## CNTi2 (space group I4_1/amd, tetragonal), (1 0 0) facet
DFT-r2SCAN results
DFT-r2SCAN adsorption energy of atomic hydrogen: 0.06 eV

## Ta6FeIr (space group Pm-3), (211) surface
DFT-r2SCAN results
E_surf: 2.98 J m⁻²

## B3CoNi2 (space group Cmcm, orthorhombic)
DFT-r2SCAN results
net magnetization: 0.00 Bohr magnetons per atom

## Ca2O10PbSi2Sn (space group P-1, triclinic), (1 1 0) facet
DFT-r2SCAN results
E_surf: 0.77 J m⁻²

## Fe3CoAl4 (space group P4/mmm)
DFT-r2SCAN results
shear modulus: 99 GPa
Young's modulus: 242 GPa

## GaInNa2Se4 (space group P2/m, monoclinic)
DFT-r2SCAN results
calculated band-gap energy: 1.20 eV

## IrSbI (space group P-3m1)
r2SCAN+rVV10 results
enthalpy of formation: -0.17 eV per atom

## GeSbTa5W17 (space group I4mm, tetragonal)
DFT-r2SCAN results
⟨γ⟩_Wulff: 0.71 J m⁻²
area fraction of the dominant facet family in the Wulff shape: 84 %
Wulff shape flatness: 10.17
Wulff shape elongation: 1
equilibrium crystal shape (ECS) sphericity Ψ: 0.44

## Sr27O26 (space group Fm-3m)
DFT-HSE06 results
net magnetization: 0.00 Bohr magnetons per atom

## NiPdSb2 (space group P-3m1), (10-10) surface, no spin
r2SCAN+rVV10 results
E_surf: 1.05 J m⁻²

## CsKPd (space group Pnma, orthorhombic)
DFT-r2SCAN results
cell volume per atom: 39.2 Å^3/atom

## AlCaGaIr2 (space group P4/nmm, tetragonal)
r2SCAN+rVV10 results
cell volume per atom: 17.7 Å^3/atom